formula	space group	functional	RPA formation energy minus that of the density functional [eV/atom]
LiRb2PS4	Fddd	derived from our DFT code (r2SCAN) and from the RPA on formation and cohesion (on r2SCAN's orbitals)	-0.004
CuCaSrGe3	Fmmm	derived from our DFT code (r2SCAN) and from the RPA on formation and cohesion (on r2SCAN's orbitals)	0.054
CuSc2S	R-3m	derived from VASP (r2SCAN) and from the RPA on formation and cohesion (on r2SCAN's orbitals)	0.035
Cu3TaTe4	P-43m	derived from our DFT code (r2SCAN) and from the RPA on formation and cohesion (on r2SCAN's orbitals)	-0.014
KCu4Se3	P4/mmm	derived from ABINIT (r2SCAN) and from the RPA on formation and cohesion (on r2SCAN's orbitals)	-0.031
stannite Cu2CdGeSe4	I-42m	derived from ABINIT (r2SCAN) and from the RPA on formation and cohesion (on r2SCAN's orbitals)	-0.016
HgLi2GeSe4	I-42m	derived from our DFT code (r2SCAN) and from the RPA on formation and cohesion (on r2SCAN's orbitals)	0.001
VTiN	P4/nmm	derived from our DFT code (r2SCAN) and from the RPA on formation and cohesion (on r2SCAN's orbitals)	0.139